DFT results

Within HSE06, Pt2P3N in P21, no. 4 (under uniaxial strain of -4.5% in the [010] direction) is found to have a calculated band gap of 0.7 eV.
BaCa2P2 (barium calcium phosphide) in P-3m1, no. 164 (under uniaxial strain of +3% in the [11-20] direction) was studied in SCAN, where its energy relative to the unstrained cell equals 5.181 meV/atom and its uniaxial stress, positive in tension equals 1.661 GPa.
Within r²SCAN, GaIn4As3P2 in R3m, no. 160 (at p = 3 GPa) is found to have a change in volume of -4.212 %.
the Ba-Cd compound BaCd2 in P6/mmm, no. 191 was studied in r²SCAN (remark: doubtful: it relaxed to a cell whose proportions differ from the given one's by over 8%; without LO-TO splitting), where its highest zone-center phonon frequency equals 109 cm⁻¹.
Within r2SCAN+rVV10, NiCN2 in R-3m (-1.5% biaxial strain in the (0001) plane) is found to have a net magnetic moment of 0.0 μB per atom.
CoTe2 (cobalt telluride) in P-3m1, no. 164 was studied in PBEsol, where its density of states within about 0.2 eV of the Fermi level equals 0.504 states/eV per atom, its Drude plasma energy (mean over directions) equals 4.800 eV, its Drude plasma energy (in the basal plane) equals 5.306 eV, its Drude plasma energy (along c) equals 3.582 eV, its resistivity times mean free path, ρλ (mean over directions) equals 13.73 10⁻¹⁶ Ω m² and its resistivity times mean free path, ρλ (in the basal plane) equals 11.19 10⁻¹⁶ Ω m².
ZnBi2Te (zinc bismuth telluride) in R3m, no. 160 was studied in SevenNet-0+D3(BJ) (machine-learned potential) (remark: without LO-TO splitting), where its highest zone-center phonon frequency equals 191 cm⁻¹.
Hg2Zn3SeTe4 in R3m, no. 160 was studied in r²SCAN, where its formation energy equals -0.4 eV per atom.
Within HSE06, Cd2SiS4 in I-42m, no. 121 (under uniaxial strain of +3% in the [100] direction) is found to have a calculated band gap of 3.1 eV.
Rb2BeO2 (rubidium beryllium oxide) in I4/mmm, no. 139 was studied in LDA, where its hole mass (harmonic mean over directions) equals 1.871 m_e.
Within PBEsol, B7N5P2 in I-4m2 is found to have a formation energy of -0.7 eV per atom.
Within MS0, MgZnSSe in Pmm2, no. 25 is found to have a calculated smallest direct gap of 2.772 eV.